{"compound": "ZnInGaAs₂S", "space_group": "Cm, #8", "method": "r²SCAN", "average volume per atom [Å3/atom]": 23.6}
{"compound": "Au₅Sn₆", "space_group": "C2/m, #12", "method": "r²SCAN", "average volume per atom [Å3/atom]": 25.0}